First-principles data

Within DFT (PBEsol), hexagonal delafossite ScCuO<sub>2</sub> (uniaxial strain ∥ [0001]: -2%) is found to have a static dielectric constant ε<sub>0</sub> of 13.5.

AlAsS<sub>4</sub> in I-4, tetragonal was studied in DFT (r2SCAN), where its static dielectric constant ε<sub>0</sub> equals 7.4.

ordered Hg<sub>0.2</sub>Zn<sub>0.8</sub>S in I-4, tetragonal (+0.8% (001) biaxial strain) was studied in DFT (r2SCAN), where its static dielectric constant ε<sub>0</sub> equals 10.4.

CaSn<sub>2</sub>Te<sub>3</sub> in Immm, orthorhombic was studied in DFT (PBEsol) (remark: doubtful), where its static dielectric constant ε<sub>0</sub> equals 98.8.

Within PBEsol+D3(BJ), B3 BeTe is found to have a static dielectric constant ε<sub>0</sub> of 8.5.

Within DFT (r2SCAN), Cs2TaSCl5 in I4mm is found to have a static dielectric constant ε<sub>0</sub> of 5.9.

CsAcOSe in R3m, rhombohedral was studied in DFT (PBEsol), where its static dielectric constant ε<sub>0</sub> equals 13.0.

RbCsSc<sub>2</sub>S<sub>4</sub> in P-6m2, hexagonal was studied in DFT (r2SCAN), where its static dielectric constant ε<sub>0</sub> equals 13.4.